First-principles data

AlInB2N4 (P3m1) / TASK / directional harmonic mean hole mass ⟨1/m_h*⟩⁻¹ 0.671 mₑ / median of the energy distribution of optical transitions 9.703 eV
3R-Lu2CCl2, -1% [1-100] uniaxial strain / rev-vdW-DF2 / directional harmonic mean hole mass ⟨1/m_h*⟩⁻¹ 0.963 mₑ / strain energy E_s 1.027 meV atom⁻¹ / axial stress under uniaxial loading (tensile positive) -1.506 GPa
CaSrBa2Se3S (P1) / r²SCAN / directional harmonic mean hole mass ⟨1/m_h*⟩⁻¹ 0.552 mₑ / relative energy vs. Pm ordering 2.462 meV atom⁻¹
auric chloride (AuCl3) (P21/c) / rev-vdW-DF2 / directional harmonic mean hole mass ⟨1/m_h*⟩⁻¹ 1.832 mₑ
PtTiZrHfS8 (P2/m) / r2SCAN+rVV10 (remark: doubtful) / directional harmonic mean hole mass ⟨1/m_h*⟩⁻¹ 0.395 mₑ
MnRh2S4 (Fd-3m) / r²SCAN / directional harmonic mean hole mass ⟨1/m_h*⟩⁻¹ 1.355 mₑ / Hill-averaged shear modulus G_H 43.32 GPa / VRH-averaged elastic modulus E 114.1 GPa / largest atomic spin magnetic moment 4.203 Bohr magnetons / ν (Hill average) 0.317
NaBaTiBiO6 (F-43m), +0.5% biaxial strain in the (001) plane / BLYP (remark: doubtful) / directional harmonic mean hole mass ⟨1/m_h*⟩⁻¹ 1.390 mₑ
Bi2Ba5OTe (P4/mmm) / PBEsol / directional harmonic mean hole mass ⟨1/m_h*⟩⁻¹ 0.155 mₑ / Hill-averaged shear modulus G_H 19.11 GPa / VRH-averaged elastic modulus E 48.30 GPa / stiffness matrix element C11 66.71 GPa / stiffness matrix element C12 20.96 GPa
TeCl (P-1) / r2SCAN+SOC / directional harmonic mean hole mass ⟨1/m_h*⟩⁻¹ 2.038 mₑ
BaSiO3 (R-3m), -0.75% biaxial strain in the (0001) plane / SCAN / directional harmonic mean hole mass ⟨1/m_h*⟩⁻¹ 1.967 mₑ
C20Cl14N4 (P-1), at 3 gigapascals / rVV10 (remark: doubtful) / directional harmonic mean hole mass ⟨1/m_h*⟩⁻¹ 3.455 mₑ
C8H8N2O2 (C2/c) / r2SCAN+D3(BJ) (remark: doubtful) / directional harmonic mean hole mass ⟨1/m_h*⟩⁻¹ 3.749 mₑ
NiPb2F6 (P-3m1) / PBEsol+U / directional harmonic mean hole mass ⟨1/m_h*⟩⁻¹ 4.517 mₑ / Hill-averaged shear modulus G_H 33.00 GPa / VRH-averaged elastic modulus E 89.14 GPa / stiffness matrix element C11 130.7 GPa / stiffness matrix element C12 73.03 GPa / stiffness matrix element C13 84.25 GPa
BeMg3S2Se2 (R3m), -2.25% biaxial strain in the (10-10) plane / PBEsol / directional harmonic mean hole mass ⟨1/m_h*⟩⁻¹ 0.577 mₑ / strain energy E_s 5.910 meV atom⁻¹ / mean in-plane stress σ_∥ (positive = tensile) -1.783 GPa
ZnAlSbSe (R3m) / WC (remark: doubtful: the gap is so narrow that the bands may be inverted) / directional harmonic mean hole mass ⟨1/m_h*⟩⁻¹ 0.158 mₑ
C12H12N2Te2 (P-1), +1.5% [001] uniaxial strain / rVV10 / directional harmonic mean hole mass ⟨1/m_h*⟩⁻¹ 1.117 mₑ / strain energy E_s 0.074 meV atom⁻¹ / axial stress under uniaxial loading (tensile positive) 0.106 GPa